{"formula": "a-SiO2 (4.1 OH/nm²)", "case": "etch step (*O)2SiF2 + Cl2(g) → (*O)SiClF2 + *OCl (Cl2 breaking the Si-O back bond; once the site has reacted with 1 HF), cleavage of the 1.60 Å bond of the Si initially coordinated by F at 1.57 and 1.58 Å and O at 1.60 and 1.61 Å, cell area 1.45 nm²", "xc": "transition-state theory on HSE06-D3(BJ)//r2SCAN+rVV10 with a ωB97M-V cluster correction", "remark": "r2SCAN+rVV10 missed its lab check on barriers; a higher saddle may lie on the way; a lower path may exist; a spin crossing wasn't calculated; one patch of a glass that a learned potential made; one site of one small amorphous model; the surface is metastable, as it has a lower form", "log10 reaction rate (s⁻¹ per free site, from gas, 1 Torr, 25 °C)": -48.1, "log10 reaction rate (s⁻¹ per free site, from gas, 1 Torr, 250 °C)": -26.5, "log10 reaction rate (s⁻¹ per free site, from gas, 1 Torr, 600 °C)": -14.9, "log10 of the rate constant in s⁻¹ for passage from the adsorbed state through the TS at 25 °C": -45.3, "log10 of the rate constant in s⁻¹ for passage from the adsorbed state through the TS at 250 °C": -20.7, "log10 of the rate constant in s⁻¹ for passage from the adsorbed state through the TS at 600 °C": -7.6}